Simulation summary

Q: What does HISS+SOC give for ordered Mg0.25Cd0.75Te in I-42m?
A: The calculated E_gap is 1.97 eV.

Q: What does DD-PBE0 give for BeZn3S2Se2 in Cmm2 (+1% biaxial strain in the (001) plane)?
A: The calculated E_gap is 3.36 eV.

Task: estimate the GW (G0W0 from r2SCAN) result for orthorhombic CaZrO3 in Pnma.
Answer: calculated E_gap 5.87 eV

Task: estimate the DFT-LDA result for MoB2 in I41/amd.
Answer: calculated E_gap 0.00 eV
As measured, MoB2 (phase not stated) has a band gap of 0 eV (a metal, no gap).